Simulation summary

Calculations on Ag₃P₁₁ in Cm with DFT (PBEsol) yield a formation energy per atom of -0.05 eV per atom.